r2SCAN gives Ca<sub>2</sub>Zn<sub>3</sub>Ga<sub>5</sub> (space group P-4m2, No. 115) (remark: metallic, and in good metals electrons carry most of the heat) a bulk/shear modulus ratio of 2.13, a P-wave velocity V<sub>P</sub> of 4.37 km s⁻¹, a shear wave velocity of 2.35 km s⁻¹, a Debye sound velocity v<sub>D</sub> of 2.62 km s⁻¹, a Debye temperature T<sub>D</sub> of 293 K and a minimal lattice thermal conductivity (k<sub>min</sub>) of 0.71 W m⁻¹ K⁻¹.
r2SCAN predicts that LaZrIr2Zn (space group I-4m2) has a Re ε<sub>r</sub> at 633 nm wavelength of 9.3 and an Im(ε) at 633 nm of 25.
r2SCAN gives La4Mg3Ni2 (space group P2/m) a closest Ni–Ni contact distance of 2.55 Å, a NN La–Ni separation of 2.78 Å, a NN Mg–Ni separation of 3.09 Å and a closest Mg–Mg contact distance of 3.15 Å.
r2SCAN+rVV10 predicts that Sr<sub>3</sub>GaSb (space group C2/m, No. 12) has a Sb NQCC (absolute value) of 91.7 MHz and a frequency of the uppermost Sb NQR line of 26.7 MHz.
r2SCAN gives Fr<sub>2</sub>AgInF<sub>6</sub> (space group Fm-3m, No. 225) a formation energy from the elements of -2.60 eV per atom.
r2SCAN+rVV10 gives K<sub>3</sub>PmEr<sub>2</sub>Te<sub>6</sub> (space group C2/m, No. 12) a m<sub>h</sub>* along a of 0.37 m0, an effective mass of holes in the b direction of 0.38 m0 and an effective hole mass along the ab-plane normal of 2.2 m0.
r2SCAN+rVV10 gives C<sub>5</sub>H<sub>5</sub>CdCl<sub>3</sub>N<sub>4</sub> (space group P2<sub>1</sub>/c, No. 14) a VB1–VB2 splitting of 0.00 eV.
r2SCAN+rVV10 predicts that C<sub>13</sub>H<sub>13</sub>N<sub>3</sub>OS (space group P2<sub>1</sub>, No. 4) has a NN H–O separation of 1.00 Å, a NN H–N separation of 1.01 Å, a NN C–H separation of 1.08 Å, a NN C–N separation of 1.30 Å, a NN C–O separation of 1.34 Å and a closest N–N contact distance of 1.36 Å.
r2SCAN gives BaCuF6 (space group P-1) a single-crystal elastic constant C24 of 7.0 GPa, a single-crystal elastic constant C25 of 5.9 GPa, a single-crystal elastic constant C26 of 1.6 GPa, a single-crystal elastic constant C34 of 10.1 GPa, a single-crystal elastic constant C35 of 5.8 GPa and a single-crystal elastic constant C36 of 6.9 GPa.
r2SCAN predicts that SrCa<sub>3</sub>Rh (space group P-1, No. 2) has a single-crystal elastic constant C44 of 9.3 GPa, a single-crystal elastic constant C55 of 8.9 GPa, a single-crystal elastic constant C66 of 13.2 GPa, a single-crystal elastic constant C14 of 3.5 GPa, a single-crystal elastic constant C15 of -2.7 GPa and a single-crystal elastic constant C16 of 0.4 GPa.
r2SCAN predicts that Cu<sub>2</sub>InAlS<sub>4</sub> (space group I-4, No. 82) has a mean Bader basin volume V<sub>Bader</sub> of Cu of 14.1 Å^3, a mean Bader basin volume V<sub>Bader</sub> of In of 18.2 Å^3, a mean Bader basin volume V<sub>Bader</sub> of Al of 5.4 Å^3 and a mean Bader basin volume V<sub>Bader</sub> of S of 26.6 Å^3.
r2SCAN predicts that Ni<sub>3</sub>Pd<sub>5</sub> (space group P4/mmm, No. 123) has an interband contribution to ε<sub>2</sub> at 3 eV of 9.9 and an interband contribution to ε<sub>2</sub> at 5 eV of 4.9.
r2SCAN gives La2Rh3As (space group R-3m) a n(La 5d) per atom summed over filled states of 2.2, a mean energy of the filled lanthanum 5d states measured from the Fermi level of -2.91 eV, a n(La 4f) per atom summed over filled states of 0.3, a mean energy of the filled lanthanum 4f states measured from the Fermi level of -2.08 eV, a n(Rh 4d) per atom summed over filled states of 8.3 and a mean energy of the filled rhodium 4d states measured from the Fermi level of -2.62 eV.
r2SCAN gives Mg<sub>5</sub>CuZn<sub>4</sub> (space group P4/mmm, No. 123) an ω<sub>p</sub> of 7.93 eV, a Fermi-surface rms average of v<sub>F</sub> of 11.9 ×10⁵ m/s, a ρ<sub>0λ</sub> product of 9.71 ×10⁻¹⁶ Ω m², a lowest Drude plasma frequency of 7.76 eV, a maximum plasma energy ħω_p of 8.01 eV and a resistivity × MFP along the best axis of 9.47 ×10⁻¹⁶ Ω m².
r2SCAN gives Sr<sub>3</sub>Mg<sub>2</sub>P<sub>4</sub> (space group C2/m, No. 12) a B<sub>0</sub> of 53 GPa.
r2SCAN+U gives PbCrO(BO<sub>3</sub>) (space group Pnma, No. 62) a shear modulus of 49.2 GPa, an E of 124 GPa, a Poisson's ratio of 0.26, a volumetric mass density of 6.49 g/cm3, an incompressibility K of 76.5 GPa and a Ranganathan–Ostoja-Starzewski anisotropy index of 4.3.
r2SCAN+U predicts that Ce<sub>2</sub>Te<sub>4</sub>O<sub>11</sub> (space group C2/c, No. 15) has a pressure coefficient of the band gap dE_g/dP of -98.3 meV/GPa, a calculated hydrostatic deformation potential of the gap (dE_g/dlnV) of 4.47 eV, a calculated rate of change of the minimum vertical gap with the natural logarithm of volume of 4.55 eV, a d ln M/d ln V of 0.03 and an incompressibility K of 45.5 GPa.
r2SCAN predicts that elemental tantalum (Ta) (space group Im-3m, No. 229) has an interband contribution to ε<sub>2</sub> at 3 eV of 14 and an interband contribution to ε<sub>2</sub> at 5 eV of 14.
r2SCAN+rVV10 predicts that Tl2ZnSnS4 (space group I-42m) has a conduction-band effective mass of 0.38 m0.
r2SCAN predicts that Ti5Mn7 (space group P-3m1) has an orbital-resolved DOS at E<sub>F</sub> for Ti 3d (eV⁻¹ per Ti atom) of 0.54 and an orbital-resolved DOS at E<sub>F</sub> for Mn 3d (eV⁻¹ per Mn atom) of 0.57.
r2SCAN predicts that CaY<sub>3</sub>Ag<sub>4</sub> (space group P4/mmm, No. 123) has a NN Y–Ag separation of 3.11 Å and a NN Ca–Ag separation of 3.18 Å.
r2SCAN gives Hf<sub>15</sub>SiO<sub>32</sub> (space group P1, No. 1) a single-crystal elastic constant C11 of 351 GPa, a single-crystal elastic constant C12 of 160 GPa, a single-crystal elastic constant C13 of 137 GPa, a single-crystal elastic constant C22 of 266 GPa, a single-crystal elastic constant C23 of 111 GPa and a single-crystal elastic constant C33 of 375 GPa.
r2SCAN+U predicts that SrCo2(PO4)2 (space group P-1) has a Weiss temperature of -1.1 K.
r2SCAN gives HoIr<sub>2</sub> (space group Fd-3m, No. 227) a n(Ho 5d) per atom summed over filled states of 2.2, a mean energy of the filled holmium 5d states measured from the Fermi level of -3.06 eV, a n(Ir 5d) per atom summed over filled states of 7.9 and a mean energy of the filled iridium 5d states measured from the Fermi level of -3.10 eV.